Calculated properties

a-SiO$_2$ with a surface OH coverage of 4.1 per nm², tetraisopropoxohafnium adsorbed on a full inhibitor layer of acetic acid (bound by AcOH + OH* → C2H3O2* + H2O; 3.4 per nm²), 1.45 nm² cell, gas at 10 Pa
functional: transition-state theory on HSE06-D3(BJ)//r²SCAN+rVV10
remark: not checked against measurements; one patch of a glass that a learned potential made; the slab has a lower form; with estimated vibrations
log10 of the equilibrium fractional coverage by the intact molecule, ignoring reactions (250 °C): -5.9

NH$_2$/NH-terminated amorphous Si$_3$N$_4$ (4.3 NH$_2$/nm², 4.3 NH/nm²), tetrakis(dimethylamido)hafnium adsorbed on a full inhibitor layer of acetic acid (bound by AcOH + NH2* → C2H3O2* + NH3; 4.3 per nm²), less one molecule per cell,, 1.16 nm² cell, gas at 10 Pa
functional: transition-state theory on HSE06-D3(BJ)//r²SCAN+rVV10
remark: not checked against measurements; one patch of a glass that a learned potential made; the slab has a lower form; with estimated vibrations
log10 of the equilibrium fractional coverage by the intact molecule, ignoring reactions (250 °C): -7.8

bare W(110), tetrakis(dimethylamido)hafnium adsorbed on a full inhibitor layer of p-toluidine (bound by toluidine → C7H8N* + ½ H2; 2.0 per nm²), 1.48 nm² cell, gas at 10 Pa
functional: transition-state theory on r²SCAN+rVV10
remark: not checked against measurements; with estimated vibrations
log10 of the equilibrium fractional coverage by the intact molecule, ignoring reactions (250 °C): -6.6